{"formula": "Y6Ge3SeS2", "sg": "C2/m", "xc": "PET-OMAD-S (machine-learned potential)", "shear modulus (Hill average) [GPa]": 43.50, "Young's modulus (Hill average) [GPa]": 109.3, "highest zone-centre vibration of the computed cell [cm⁻¹]": 241.0, "energy of mixing from Y2GeSe and Y2GeS in the R-3m structure [meV/atom]": 3.991, "Poisson's ratio (Hill average)": 0.257, "longitudinal speed of sound in a polycrystal [km/s]": 4.976}
{"formula": "ordered GaSb0.2As0.8", "sg": "I-4", "xc": "GFN1-xTB (tight binding)", "shear modulus (Hill average) [GPa]": 27.22, "Young's modulus (Hill average) [GPa]": 70.31, "elastic constant C11 [GPa]": 87.02, "elastic constant C12 [GPa]": 37.91, "elastic constant C13 [GPa]": 43.46, "elastic constant C33 [GPa]": 81.73}
{"formula": "AuCdI3", "sg": "C2/m", "xc": "r²SCAN+D3(BJ)", "shear modulus (Hill average) [GPa]": 6.27, "Young's modulus (Hill average) [GPa]": 17.11, "Poisson's ratio (Hill average)": 0.364}
{"formula": "CsCdBi", "sg": "P4/nmm", "xc": "PET-MAD-S 1.6 (machine-learned potential)", "shear modulus (Hill average) [GPa]": 9.27, "Young's modulus (Hill average) [GPa]": 23.26, "elastic constant C11 [GPa]": 34.27, "elastic constant C12 [GPa]": 4.74, "elastic constant C13 [GPa]": 10.26, "elastic constant C33 [GPa]": 23.41}
{"formula": "NaScCuAgCl6", "sg": "R3", "xc": "DFT (PBEsol)", "shear modulus (Hill average) [GPa]": 10.32, "Young's modulus (Hill average) [GPa]": 27.91, "elastic constant C11 [GPa]": 49.11, "elastic constant C12 [GPa]": 25.93, "elastic constant C13 [GPa]": 23.46, "elastic constant C33 [GPa]": 40.62}
{"formula": "KAsTe2", "sg": "R3m", "xc": "PET-MAD-S 1.6+D3(BJ) (machine-learned potential)", "shear modulus (Hill average) [GPa]": 17.26, "Young's modulus (Hill average) [GPa]": 44.10, "elastic constant C11 [GPa]": 53.39, "elastic constant C12 [GPa]": 23.78, "elastic constant C13 [GPa]": 21.18, "elastic constant C33 [GPa]": 58.15}
{"formula": "Ca3GaO", "sg": "Pm-3m", "xc": "PET-OMAD-S (machine-learned potential)", "shear modulus (Hill average) [GPa]": 36.48, "Young's modulus (Hill average) [GPa]": 89.06, "elastic constant C11 [GPa]": 86.84, "elastic constant C12 [GPa]": 36.32, "elastic constant C44 [GPa]": 46.66, "Poisson's ratio (Hill average)": 0.221}
{"formula": "CaNiSn2Ge", "sg": "I4mm", "xc": "MACE-MPA-0 (machine-learned potential)", "shear modulus (Hill average) [GPa]": 18.54, "Young's modulus (Hill average) [GPa]": 50.36, "elastic constant C11 [GPa]": 86.51, "elastic constant C12 [GPa]": 39.35, "elastic constant C13 [GPa]": 48.19, "elastic constant C33 [GPa]": 89.13}
{"formula": "ordered HgSn0.5Ge0.5As2", "sg": "I-4", "xc": "PET-OMat-S (machine-learned potential)", "shear modulus (Hill average) [GPa]": 21.86, "Young's modulus (Hill average) [GPa]": 57.48, "elastic constant C11 [GPa]": 70.94, "elastic constant C12 [GPa]": 42.12, "elastic constant C13 [GPa]": 42.61, "elastic constant C33 [GPa]": 69.36}
{"formula": "YIn2Al", "sg": "P4/mmm", "xc": "PET-OMAD-S (machine-learned potential)", "shear modulus (Hill average) [GPa]": 39.54, "Young's modulus (Hill average) [GPa]": 99.02, "elastic constant C11 [GPa]": 109.3, "elastic constant C12 [GPa]": 41.28, "elastic constant C13 [GPa]": 46.31, "elastic constant C33 [GPa]": 113.3}
{"formula": "Ca3In2Al", "sg": "Cmmm", "xc": "PET-MAD-S 1.6 (machine-learned potential)", "shear modulus (Hill average) [GPa]": 22.79, "Young's modulus (Hill average) [GPa]": 56.56, "Poisson's ratio (Hill average)": 0.241, "longitudinal speed of sound in a polycrystal [km/s]": 4.188, "transverse speed of sound in a polycrystal [km/s]": 2.447, "elastic Debye temperature [K]": 268.0}
{"formula": "Sn7S2Se2Te3", "sg": "C2/m", "xc": "PET-OMAD-S (machine-learned potential)", "shear modulus (Hill average) [GPa]": 23.58, "Young's modulus (Hill average) [GPa]": 60.60, "Poisson's ratio (Hill average)": 0.285, "longitudinal speed of sound in a polycrystal [km/s]": 3.557, "transverse speed of sound in a polycrystal [km/s]": 1.950, "elastic Debye temperature [K]": 214.5}
{"formula": "Cd3Sn2Te5", "sg": "C2/m", "xc": "PET-OMAD-S (machine-learned potential)", "shear modulus (Hill average) [GPa]": 22.43, "Young's modulus (Hill average) [GPa]": 58.52, "Poisson's ratio (Hill average)": 0.304, "longitudinal speed of sound in a polycrystal [km/s]": 3.350, "transverse speed of sound in a polycrystal [km/s]": 1.776, "elastic Debye temperature [K]": 193.9}
{"formula": "WCuAl", "sg": "Fmmm", "xc": "SevenNet-0 (machine-learned potential)", "remark": "doubtful: it relaxed to a cell whose proportions differ from the given one's by over 8%", "shear modulus (Hill average) [GPa]": 37.33, "Young's modulus (Hill average) [GPa]": 105.1, "Poisson's ratio (Hill average)": 0.408, "longitudinal speed of sound in a polycrystal [km/s]": 4.829, "transverse speed of sound in a polycrystal [km/s]": 1.903, "elastic Debye temperature [K]": 261.9}
{"formula": "Hf3NbCN3", "sg": "P4/mmm", "xc": "MACE-MPA-0 (machine-learned potential)", "shear modulus (Hill average) [GPa]": 145.1, "Young's modulus (Hill average) [GPa]": 373.0, "elastic constant C11 [GPa]": 504.9, "elastic constant C12 [GPa]": 232.1, "elastic constant C13 [GPa]": 157.9, "elastic constant C33 [GPa]": 509.9}
{"formula": "Mg2Sb3As", "sg": "C2", "xc": "HSE12s", "shear modulus (Hill average) [GPa]": 17.13, "Young's modulus (Hill average) [GPa]": 43.97, "highest zone-centre vibration of the computed cell [cm⁻¹]": 267.4, "energy of mixing from MgAs2 and MgSb2 in the I4122 structure [meV/atom]": 7.142, "Poisson's ratio (Hill average)": 0.283, "longitudinal speed of sound in a polycrystal [km/s]": 3.494}
{"formula": "Mg4LaSi3", "sg": "P4/mmm", "xc": "PET-MAD-S 1.6 (machine-learned potential)", "shear modulus (Hill average) [GPa]": 42.92, "Young's modulus (Hill average) [GPa]": 104.9, "elastic constant C11 [GPa]": 128.3, "elastic constant C12 [GPa]": 31.74, "elastic constant C13 [GPa]": 34.71, "elastic constant C33 [GPa]": 107.9}
{"formula": "CsLi2P", "sg": "R-3m", "xc": "PET-MAD-S 1.6 (machine-learned potential)", "shear modulus (Hill average) [GPa]": 14.77, "Young's modulus (Hill average) [GPa]": 36.27, "elastic constant C11 [GPa]": 70.10, "elastic constant C12 [GPa]": 11.20, "elastic constant C13 [GPa]": 2.41, "elastic constant C33 [GPa]": 38.69}
{"formula": "LuBiO4", "sg": "P2/c", "xc": "DFT (PBEsol)", "shear modulus (Hill average) [GPa]": 27.66, "Young's modulus (Hill average) [GPa]": 77.93, "Poisson's ratio (Hill average)": 0.409, "longitudinal speed of sound in a polycrystal [km/s]": 4.257, "transverse speed of sound in a polycrystal [km/s]": 1.671}
{"formula": "SrCa2As2P", "sg": "Amm2", "xc": "PET-OMAD-S (machine-learned potential)", "shear modulus (Hill average) [GPa]": 27.22, "Young's modulus (Hill average) [GPa]": 68.67, "highest zone-centre vibration of the computed cell [cm⁻¹]": 358.3, "energy of mixing from Ca3As2P and Sr3As2P in the P-62m structure [meV/atom]": 10.59, "Poisson's ratio (Hill average)": 0.262, "longitudinal speed of sound in a polycrystal [km/s]": 4.786}
{"formula": "CsKAgSb", "sg": "Ama2", "xc": "DFT (PBEsol)", "shear modulus (Hill average) [GPa]": 6.45, "Young's modulus (Hill average) [GPa]": 17.18, "highest zone-centre vibration of the computed cell [cm⁻¹]": 194.0, "Poisson's ratio (Hill average)": 0.332, "longitudinal speed of sound in a polycrystal [km/s]": 2.386, "transverse speed of sound in a polycrystal [km/s]": 1.198}
{"formula": "Y3InS6", "sg": "R3", "xc": "MACE-MPA-0 (machine-learned potential)", "shear modulus (Hill average) [GPa]": 22.94, "Young's modulus (Hill average) [GPa]": 61.75, "elastic constant C11 [GPa]": 101.1, "elastic constant C12 [GPa]": 60.40, "elastic constant C13 [GPa]": 47.35, "elastic constant C33 [GPa]": 92.20}
{"formula": "ZrRuIrAl", "sg": "F-43m", "xc": "PET-OMat-S (machine-learned potential)", "shear modulus (Hill average) [GPa]": 102.2, "Young's modulus (Hill average) [GPa]": 262.2, "elastic constant C11 [GPa]": 349.7, "elastic constant C12 [GPa]": 127.4, "elastic constant C44 [GPa]": 96.60, "Poisson's ratio (Hill average)": 0.283}
{"formula": "KTaO3", "sg": "R-3", "xc": "DFT (PBEsol)", "shear modulus (Hill average) [GPa]": 34.95, "Young's modulus (Hill average) [GPa]": 91.55, "energy relative to the Pm-3m structure [meV/atom]": 46.57, "Poisson's ratio (Hill average)": 0.309, "longitudinal speed of sound in a polycrystal [km/s]": 4.642, "measured": "KTaO3 (Pm-3m): shear modulus = 124 GPa, Young's modulus = 316 GPa, Poisson's ratio = 0.27"}